Computed values

Crystal & Space group & Theory & Result \\
\hline
LaIrSb$_{2}$ & Cmmm & r2SCAN+rVV10 & average volume per atom 25.2 Å³ per atom \\
Rb$_{3}$Ce$_{2}$YS$_{6}$ & C2/m & r2SCAN+rVV10 & NN Y–S separation 2.78 angstrom; NN Ce–S separation 2.87 angstrom; NN Rb–S separation 3.31 angstrom \\
LaRuAl4Ge2 & P4/mmm & r²SCAN & principal EFG component V$_{zz}$ at the La site 6.28 ×10²¹ V/m²; EFG asymmetry (La) 0.00; magnitude of e²qQ/h at the La site 31.3 MHz; position of the highest-frequency peak in the lanthanum NQR spectrum 6.70 MHz; principal EFG component V$_{zz}$ at the Ru site -1.13 ×10²¹ V/m²; EFG asymmetry (Ru) 0.00 \\
ErOsB4 & Pbam & r²SCAN & average volume per atom 10.0 Å³ per atom \\